Crystal; System; Functional; Remark; Infrared intensity (per cell, summed over both in-plane directions) [km/mol]
(101)-oriented alpha-cristobalite SiO2 with 4.9 Q3 Si-OH surface sites per nm²; "band of the skeletal bend at N bonded to two C and Hf (mixed with the Hf-N stretch of N bonded to two C and Hf; rock of CH3 bonded to N; one mode per cell) at the reacting site after the step O-H* + HfCp(NMe2)3 → O-Hf(NMe2)3* + CpH, A_cell = 1.6 nm²"; DFT-PBEsol; "not checked against measurements; the product may have lower forms; rough, from few k-points"; 31